Calculated properties

- InGaAlN3 [P3m1, trigonal], (11-20) surface, 8.1 Å thick film: vdW-DF2 (remark: doubtful: it includes the strain energy of another functional's geometry) surface formation energy 1.4 J/m^2